Simulation summary

- Y₆Si₃Te₂S [C2/m, no. 12]: optB88-vdW (remark: doubtful: it includes the strain energy of another functional's geometry) energy of mixing ΔE_mix (reference states: Y₂SiTe and Y₂SiS, both in space group P4/mmm) 4.410 meV per atom